| Compound | Space group | Case | Theory | Remark | Result |
|---|---|---|---|---|---|
| As2Te3 | - | sheet, +0.8% biaxial strain in its plane | GGA-PBEsol | - | E(ε) − E(0) 0.750 meV/atom; mean normal membrane stress (tension positive) 0.398 N/m |
| GaIn3PSb3 | Pmm2, #25 | +3.6% uniaxial strain along [001], other dimensions held | GGA-PBE | - | E(ε) − E(0) 7.841 meV/atom; uniaxial stress σ (positive in tension) 2.175 GPa |
| ReO3-type WO3 | - | +1% biaxial strain in the (001) plane | GGA-PBEsol | - | E(ε) − E(0) 5.520 meV/atom; average of the two in-plane principal stresses (tension taken as positive) 6.450 GPa |
| Au3Ni5 | I4/mmm, #139 | -3% biaxial strain in the (110) plane, other dimensions held | SevenNet-0 (machine-learned potential) | - | E(ε) − E(0) 34.12 meV/atom; average of the two in-plane principal stresses (tension taken as positive) -14.44 GPa |
| SnTiSr2O6 | I4/m, #87 | +2% uniaxial strain along [001] | rigid-ion Morse (force field) | doubtful | E(ε) − E(0) 2.880 meV/atom; uniaxial stress σ (positive in tension) 3.496 GPa |
| Sn2Sb2Se5 | Cm, #8 | -3% uniaxial strain along [100], other dimensions held | r²SCAN | - | E(ε) − E(0) 5.502 meV/atom; uniaxial stress σ (positive in tension) -2.008 GPa |
| ScVSi2 | Pmn21 | +1% biaxial strain in the (001) plane | PET-MAD-S 1.6 (machine-learned potential) | - | E(ε) − E(0) 2.636 meV/atom; average of the two in-plane principal stresses (tension taken as positive) 2.707 GPa |
| TaNbRu6 | P4/mmm | +0.8% biaxial strain in the (001) plane | PET-MAD-S 1.6 (machine-learned potential) | - | E(ε) − E(0) 1.085 meV/atom; average of the two in-plane principal stresses (tension taken as positive) 1.490 GPa |
| ZrHf | P-6m2, #187 | -4.5% biaxial strain in the (0001) plane | PET-OMAD-S (machine-learned potential) | - | E(ε) − E(0) 41.93 meV/atom; average of the two in-plane principal stresses (tension taken as positive) -7.022 GPa |
| Sn3SiO8 | R-3, #148 | +0.5% biaxial strain in the (0001) plane | MACE-MPA-0 (machine-learned potential) | - | E(ε) − E(0) 0.836 meV/atom; average of the two in-plane principal stresses (tension taken as positive) 2.562 GPa |
| α-cristobalite GeO2 | - | -1.2% biaxial strain in the (001) plane | DFT-LDA | - | E(ε) − E(0) 0.678 meV/atom; average of the two in-plane principal stresses (tension taken as positive) -0.599 GPa |
| Sn8AuNi | C222, #21 | +3% biaxial strain in the (001) plane, other dimensions held | GGA-PBE | doubtful | E(ε) − E(0) 15.88 meV/atom |
| CuCo2 | P-3m1, #164 | +1% biaxial strain in the (0001) plane | MACE-MPA-0 (machine-learned potential) | - | E(ε) − E(0) 2.734 meV/atom; average of the two in-plane principal stresses (tension taken as positive) 3.784 GPa |
| ZnCdTe2 | Cm, #8 | +1.5% biaxial strain in the (001) plane | bond-order (force field) | - | E(ε) − E(0) 2.936 meV/atom; average of the two in-plane principal stresses (tension taken as positive) 0.975 GPa |
| t-HfO2 | - | +1.6% uniaxial strain along [100], other dimensions held | MACE-MPA-0 (machine-learned potential) | - | E(ε) − E(0) 3.033 meV/atom; uniaxial stress σ (positive in tension) 5.282 GPa |
| Zn3MgO4 | Amm2, #38 | -3.6% biaxial strain in the (010) plane, other dimensions held | PET-MAD-S 1.6 (machine-learned potential) | - | E(ε) − E(0) 33.83 meV/atom; average of the two in-plane principal stresses (tension taken as positive) -13.26 GPa |